tetragonal Hf2ZrTiO8 (I-4), Si_Zr center, 1 in 4
functional: PBEsol
a-axis lattice constant: 4.976 Å
lattice constant c: 10.33 Å
average bond length at the dopant site (4 nearest neighbors): 1.692 Å
atomic volume change ΔΩ/Ω0: -1.329 %

tetragonal SrAl4(100) surface (I4/mmm), 6.7 Å film
functional: RPBE
remark: doubtful
electronic DOS in a window of about ±0.2 eV centered on the Fermi energy: 0.575 states/eV per atom

cubic Cs4BrCl3 (Im-3m)
functional: HSE06@PBE
theoretical band-gap energy: 6.3 eV

gallium monophosphide (GaP), (110)-oriented film, about 10 Å thick, with Sb for the outermost P
functional: rev-vdW-DF2
remark: doubtful
electronic DOS in a window of about ±0.2 eV centered on the Fermi energy: 0.060 states/eV per atom

CuInSSe (Cc)
functional: PBE
formation enthalpy: -0.5 eV atom⁻¹

Cu (Fm-3m), (111) surface, 4.1 Å film
functional: PBEsol+D3(BJ)
remark: doubtful: it includes the strain energy of another functional's geometry
surface energy σ: 2.5 J/m2
experiment: Cu (Fm-3m): mean surface energy = 1.72 J/m² (solid at melting point)

zinc-blende gallium mononitride
functional: PBE
a-axis lattice constant: 4.549 Å
density: 5.907 g/cm³
average distance from each atom to its closest neighbor: 1.970 Å
minimum interatomic distance: 1.970 Å
experiment: a = 4.52 Å (3C, 298 K), density = 6.095 g/cm³ (zincblende)

MgHf (R-3m), neutral Hf vacancy, 32-atom cell, Hf-rich
functional: r2SCAN
formation energy E_f: 2.1 eV

tetragonal La2NiS4 (I4/mmm)
functional: r2SCAN
electronic DOS in a window of about ±0.2 eV centered on the Fermi energy: 0.595 states/eV per atom
spin polarization ratio near the Fermi energy: -48.03 %
maximum spin magnetic moment on a single atom: 0.886 μ_B

rock-salt strontium monosulfide(110) surface, 8.5 Å film
functional: HSE06@PBE
theoretical lowest direct bandgap: 3.140 eV
experiment: bulk SrS (NaCl structure, Fm-3m): smallest direct gap = 4.83 eV (2 K, at X)

trigonal Al2AsP (P3m1), neutral Vac_Al center (next to 3 As and 1 P), 32-atom cell
functional: PBEsol
theoretical widest DOS gap near the Fermi level EF: 1.092 eV
theoretical E_LUMO − E_HOMO: 0.000 eV

monoclinic Mg2AlIn (P2/m)
functional: PBE
remark: doubtful: it includes the strain energy of another functional's geometry
energy of mixing ΔE_mix (reference states: MgAl and MgIn, both in space group R-3m): 27.34 meV atom⁻¹

monoclinic GeSi9C4 (Cm), neutral Vac_Si center (site 5 of 9), 42-atom cell, from the pure elements
functional: PET-OMAD-S (machine-learned potential)
formation energy E_f: 1.6 eV

monoclinic YScN2 (C2/m)
functional: PBEsol
volume: 13 Å^3/atom

rhombohedral sodium metatantalate (NaTaO3) (R3c), (11-20) slab, 11.0 Å film
functional: r2SCAN
E_vac − E_VBM: 6.9 eV

trigonal Ga2AlPAs2 (P3m1), Se_As center (next to 4 Ga), 1 in 8
functional: PBE
a-axis lattice constant: 4.029 Å
lattice constant c: 9.831 Å
average bond length at the dopant site (4 nearest neighbors): 2.587 Å
atomic volume change ΔΩ/Ω0: 1.568 %